monoclinic VTi (space group P21/m, no. 11) / GGA-PBEsol / electronic density of states near the Fermi level (within about 0.2 eV): 1.641 states/eV per atom / ⟨vF⟩: 2.205 10⁵ m/s / directionally averaged bare plasma frequency: 4.629 eV / direction-averaged resistivity scaling figure of merit (ρ0λ): 6.680 10⁻¹⁶ Ω m²
tetragonal PtPd2V (space group P4/mmm, no. 123), -1.6% biaxial strain in the (100) plane / HSE / electronic density of states near the Fermi level (within about 0.2 eV): 0.398 states/eV per atom / spin polarization around the Fermi energy: 30.63 % / largest atomic spin magnetic moment: 1.695 μ_B / energy relative to the unstrained structure: 7.245 meV atom⁻¹ / avg. in-plane stress (+ = tension): -4.752 GPa
tetragonal Cr2La2O3S2 (space group I4/mmm, no. 139) / LAK (remark: not the ground state) / electronic density of states near the Fermi level (within about 0.2 eV): 0.204 states/eV per atom / spin polarization around the Fermi energy: 99.71 % / largest atomic spin magnetic moment: 3.672 μ_B
trigonal RuK2O2F (space group P-3m1, no. 164) / LDA+SOC / electronic density of states near the Fermi level (within about 0.2 eV): 0.691 states/eV per atom / largest atomic spin magnetic moment: 0.316 μ_B / magnitude of the largest atomic orbital magnetic moment: 0.051 μ_B
A15 SnTa3, -2.4% biaxial strain in the (001) plane / vdW-DF3-opt1 / electronic density of states near the Fermi level (within about 0.2 eV): 1.083 states/eV per atom / energy relative to the unstrained structure: 21.87 meV atom⁻¹ / avg. in-plane stress (+ = tension): -9.015 GPa
orthorhombic PtTa5 (space group Cmmm, no. 65) / rev-vdW-DF2 / electronic density of states near the Fermi level (within about 0.2 eV): 0.762 states/eV per atom
hexagonal AgRb3Te (space group P63/m, no. 176) / r²SCAN (remark: doubtful) / electronic density of states near the Fermi level (within about 0.2 eV): 0.415 states/eV per atom
hexagonal Ni2Cr (space group P63/mmc, no. 194) / PBEsol+SOC / electronic density of states near the Fermi level (within about 0.2 eV): 1.633 states/eV per atom / magnitude of the largest atomic orbital magnetic moment: 0.003 μ_B
Ga4N3Sb (space group Pm) / GGA-PBEsol / electronic density of states near the Fermi level (within about 0.2 eV): 0.190 states/eV per atom
Mn2CoGa (space group F-43m), +2.4% biaxial strain in the (111) plane, other dimensions held / LDA / electronic density of states near the Fermi level (within about 0.2 eV): 0.602 states/eV per atom / ⟨vF⟩: 3.448 10⁵ m/s / spin polarization around the Fermi energy: -13.44 % / largest atomic spin magnetic moment: 3.588 μ_B
orthorhombic ordered Zr0.5Ti0.5N (space group Pmmn, no. 59) / GGA-PBEsol / electronic density of states near the Fermi level (within about 0.2 eV): 0.376 states/eV per atom / Hill shear modulus: 170.2 GPa / Hill Young's modulus EH: 423.4 GPa / νH: 0.244 / polycrystalline longitudinal elastic wave velocity vl: 8.770 km s⁻¹ / polycrystalline transverse sound velocity: 5.105 km s⁻¹
tungsten aluminium boride MAB phase / vdW-DF2 / electronic density of states near the Fermi level (within about 0.2 eV): 0.214 states/eV per atom
orthorhombic PdPt2Si (space group Fmmm, no. 69) / BLYP / electronic density of states near the Fermi level (within about 0.2 eV): 0.240 states/eV per atom
TiAg2In (space group Fm-3m) / LDA (VWN) / electronic density of states near the Fermi level (within about 0.2 eV): 0.609 states/eV per atom / ⟨vF⟩: 3.690 10⁵ m/s
CaCuIn2 (space group Cmcm), at 2 GPa / GGA-PBEsol / electronic density of states near the Fermi level (within about 0.2 eV): 0.296 states/eV per atom
rhombohedral Ge4C (space group R3m, no. 160), +1% biaxial strain in the (0001) plane / GGA-PBEsol / electronic density of states near the Fermi level (within about 0.2 eV): 0.133 states/eV per atom / energy relative to the unstrained structure: 2.028 meV atom⁻¹ / avg. in-plane stress (+ = tension): 1.742 GPa